Simulation summary

r2SCAN+rVV10 predicts that a neutral rubidium monovacancy (V_Rb) (site 2 of 2) in monoclinic Br₄KRb₂Tl in No. 10 (supercell size: 32 atoms) has a net spin magnetisation per cell of 0.943 μ_B and a maximum local spin moment of 0.064 μ_B.
HSE gives monoclinic NbO₄Rh in No. 13 a separation of the closest pair of atoms of 1.915 Å.
AM05 predicts that tetragonal CdCoO₂ in No. 123 (remark: doubtful: it includes the strain energy of another functional's geometry) has an excess enthalpy over a mechanical mixture of Fm3̄m CdO and Fm3̄m CoO of 198.1 meV atom⁻¹.
HSEsol gives the (10-10) surface of EuHgPb in P63mc (17.2 Å film) a workfunction of 4.24 eV.
GGA-PBEsol predicts that selenium on the oxygen site (Se_O) (next to 2 Si) in hexagonal Bi₂O₉Si₃ in No. 176 (1 in every 18 substituted) has a ΔE_sub of 4.83 eV.
r2SCAN+rVV10 gives C substituting for O (next to 2 Mg and 2 Ti) in karrooite (MgTi2O5) in Cmcm (1 in 30) a ΔE_sub of 9.22 eV.
r²SCAN predicts that the (0 0 1) tetragonal AlFeGe surface in No. 129 (21.9 Å slab) has a workfunction of 4.00 eV.
GGA-PBEsol predicts that rhombohedral Ga₃Pt₃Sc in No. 148 has a lowest zone-center optical phonon frequency (negative if imaginary) of 66.54 cm⁻¹.
MACE-MPA-0 (machine-learned potential) predicts that rhombohedral NSnY₂ in No. 166 has an E_form of -1.19 eV/atom.
r²SCAN predicts that the (1 0 0) tetragonal CeIr₂Sn₂ surface in No. 129 (4.4 Å slab) has a magnetic moment per atom of 0.01 μB per atom.
MACE-MPA-0+D3(BJ) (machine-learned potential) predicts that a neutral sulfur monovacancy (V_S) in trigonal AlGaSSe in No. 156 (vs. pure elements, 36 atoms/cell) has an E_form of 3.82 eV.
r²SCAN predicts that Cl substituting for Se (next to 3 Pb and 3 Sn) in Pb2SnS2Se in P1 (1 in 6) has an a-axis length of 6.051 Å, a cell length b of 7.355 Å, a length of lattice vector c of 8.538 Å, an average bond length at the dopant site (6 nearest neighbors) of 3.159 Å and a relative change in mean atomic volume of 0.273 %.
r²SCAN predicts that the (112̄0) hexagonal GaNaSi surface in No. 194 (8.2 Å slab) has a mean nearest-neighbour (NN) spacing of 2.568 Å, a vertical distance between the film's topmost and bottommost nuclei of 6.794 Å and a separation of the closest pair of atoms of 2.271 Å.
optB88-vdW gives a neutral Se vacancy (site 4 of 6) in PdZrMoSe6 in Cm (27-atom cell, from the pure elements) (remark: doubtful: it includes the strain energy of another functional's geometry) an E_form of 1.25 eV.
GGA-PBEsol predicts that the (111) surface of Fr2TaCl6 in Fm-3m (12.0 Å film) has an electronic density of states near the Fermi level (within about 0.2 eV) of 1.272 states/eV per atom.
r2SCAN+D3(BJ) predicts that a two-dimensional structure of rhombohedral Br₆Cu₂Sn in No. 148 (2L) has a cleavage energy Ecl of 0.26 J/m^2.
PET-OMat-S (machine-learned potential) gives Ba2CdAsP in Ima2 a V/N of 32.5 Å^3/atom.
HSE predicts that the (110) surface of Ti3Rh2Pd in P4/mmm (6.1 Å film) has a computed Eg of 0.00 eV.
GGA-PBEsol gives monoclinic Ir₈RhTi₃ in No. 10 (remark: doubtful: two programs disagree under PBEsol) an electronic density of states near the Fermi level (within about 0.4 eV) of 0.736 states/eV per atom.
HSE gives a slab cut parallel to the (110) plane of Rh₈W (~11 Å slab cut parallel to the {100} planes of the cubic parent structure) an electronic density of states near the Fermi level (within about 0.2 eV) of 0.849 states/eV per atom.
vdW-DF-cx gives Au substituting for V in CV2 in P-3m1 (1 in 18) (remark: doubtful: it includes the strain energy of another functional's geometry) a ΔE_sub of 3.02 eV.
GGA-PBEsol gives a neutral carbon-on-nitrogen antisite defect (C_N) in rhombohedral CN₂Zn in No. 166 (vs. pure elements, 32 atoms/cell) (remark: doubtful) an E_form of 3.05 eV.
DFT-LDA gives Na6Ca3Ge3SeBr17 in P1 a maximum local spin moment of 0.288 μ_B.
r2SCAN+SOC predicts that a neutral strontium monovacancy (V_Sr) (site 3 of 7) in tetragonal BaSr₁₅ in No. 123 (supercell size: 32 atoms) has an electronic density of states near the Fermi level (within about 0.4 eV) of 1.291 states/eV per atom.